Simulation summary

Formula  Symmetry  System  Functional  Calculated band gap [eV]
YFe$_{4}$Si$_{2}$  P4$_{2}$/mnm  (100) surface, d$_{slab}$ = 3.5 Å  HISS  0.00